Simulation summary

formula, symmetry, theory, remark, formation energy [eV/atom]
Zn3Ge3P3SbAs2, Cm, PBEsol, -, -0.11
Fr2HfF6, "P-3m1, #164", PET-MAD-S 1.6 (machine-learned potential), -, -3.68
NbInGa, "Cmcm, #63", r2SCAN+SOC, -, -0.18
ScTe, "P-6m2, #187", WC, doubtful: it includes the strain energy of another functional's geometry, -1.16
CdHgVO4, "Cm, #8", optB88-vdW, doubtful: it includes the strain energy of another functional's geometry, -1.55
MgNbZnNi, "F-43m, #216", r²SCAN, -, -0.05
Zn3Se2Te, P3m1, r²SCAN, -, -0.73
Zn2Cd3HgO6, "P1, #1", HSE06, -, -1.02
Rb4SeTe, "R-3m, #166", mBEEF, -, -1.20
Mg3Zn3S2Te2Se2, "Cm, #8", PBEsol, -, -0.83
In3VSe4, I-43m, PET-OMat-S (machine-learned potential), -, -0.46
Mg2Y2ZnAu3, "I4mm, #107", PBEsol, -, -0.61